NbSi7C8 [P3m1] by LDA → computed E_gap 0.00 eV
ordered Ge0.25Si0.75 [P-4m2], under biaxial strain of +2% in the (100) plane, other dimensions fixed by PBE → computed E_gap 0.33 eV
galena (PbS) [Fm-3m], at p = 1.5 GPa by GW (G₀W₀@PBE) → computed E_gap 0.59 eV [expt.: PbS (Fm-3m) at ambient pressure: band gap 0.42 eV (300 K)]
CsRbPtCl3Br3 [R3m] by r2SCAN → computed E_gap 1.87 eV
ordered Sn0.25Ge0.75Te [Cm] by LDA → computed E_gap 0.34 eV
Tl2Na2PBr [P4mm], same cell size and shape as Cs2Na2PBr by HSE06@PBE → computed E_gap 0.93 eV
ZrNb3Al2C2 [P3m1], at p = 1.5 GPa by LDA → computed E_gap 0.00 eV
ZrTiCr2N4 [P2/m] by LDA (VWN) → computed E_gap 0.00 eV
ordered Al0.75Ga0.25Bi [P-43m] by PBEsol0 (remark: doubtful: the run may have ended in a false, metastable or unconverged electronic or spin state) → computed E_gap 0.00 eV
In3GaSe3S [P3m1], -1.5% biaxial strain parallel to (0001) by r²SCAN+D4 → computed E_gap 1.19 eV
PtPdTe2Se2 [P3m1], +1% [11-20] uniaxial strain by PBEsol → computed E_gap 0.00 eV
RbLuAsI [R3m], at p = 4 GPa by PBE0@PBE → computed E_gap 3.04 eV